Simulation summary

According to r2SCAN+rVV10, NiPd2Au2 [I4/mmm] has a maximum atomic magnetic moment μ_max of 1.10 μ_B, a saturation magnetisation μ_0M_s of 0.00 T, an absolute spin polarisation at the Fermi level of 0.00 % and a lowest energy among non-FM spin configurations, referenced to FM of -8 meV per magnetic atom.
At the DFT (r2SCAN) level, HfTi2N3 [C2/m] shows a mass density of 8.50 g/cm³, a formation energy with respect to competing phases of 26 meV atom⁻¹ and a N(EF) of 0.36 per eV per atom.
At the hybrid DFT (HSE06) level, La5YSc4Al5SiO23N [C2] shows a theoretical E_gap of 3.67 eV.
At the DFT (r2SCAN) level, ZrTa2N4(131) [Cmcm] shows a surface energy of 1.77 J m⁻².
According to DFT (r2SCAN), Ti5N6 [P3] has an atomic volume of 10.2 Å3/atom.
According to hybrid DFT (HSE06), Ra3SiO [Pnma] has a theoretical smallest direct gap of 0.74 eV.
At the r2SCAN+rVV10 level, BiHfS3Cl [Pnma] shows a mass density of 5.53 g/cm³ and an E_coh per atom of 4.55 eV/atom.
At the DFT (r2SCAN) level, SrAg2O4(100) [P42/mmc] shows a surface energy of 0.58 J m⁻².
According to DFT (r2SCAN), PbCu12Zn6Ge5S24 [C2] has a clamped-ion permittivity ε∞ computed with the r2SCAN functional of 9.55.
At the DFT (r2SCAN) level, CaGd3Tb4N8 [Cmmm] (remark: 4f moments left out) shows a maximum atomic magnetic moment μ_max of 6.88 μ_B, a saturation magnetisation μ_0M_s of 0.97 T, an absolute spin polarisation at the Fermi level of 90 % and a lowest energy among non-FM spin configurations, referenced to FM of 12 meV per magnetic atom.
According to DFT (r2SCAN), ScAl(BO3)2 [R-3] has an atomic volume of 8.9 Å3/atom.
At the r2SCAN+rVV10 level, Mg4Sc5In3S16 [P1] shows a magnetic moment per atom of 0.00 Bohr magnetons per atom.
At the DFT (r2SCAN) level, Sr2HfO4 [Pbca] shows a shear modulus μ of 58 GPa and an E-modulus of 152 GPa.
At the DFT (r2SCAN) level, Ag7CuP8N16(111) [P-4] (remark: may be polar) shows a surface energy of 1.45 J m⁻².
At the r2SCAN+rVV10 level, Na2Ni3Ge4 [P-3m1] shows an atomic volume of 18.2 Å3/atom.
According to hybrid DFT (HSE06), RbHfAsSe [R3m] has a theoretical smallest direct gap of 2.00 eV and a theoretical band gap with SOC of 0.96 eV.